Calculated properties

| Compound | Symmetry | Case | Functional | Vacuum work function [eV] |
|---|---|---|---|---|
| K2Cu3Se3 | Cmc21 | (110) surface | r²SCAN+rVV10 | 3.71 |